Simulation summary

When the intermetallic CuIn5(100) surface (space group I4/mcm) (7.0 Å thick) is calculated with HSE06, the calculated electronic band gap is 0.00 eV.
We ran PET-MAD-S 1.6+D3(BJ) (machine-learned potential) on the (010) surface of InGaAsSb (space group Cm) (4.3 Å film) and found that its surface energy σ is 0.54 J/m2.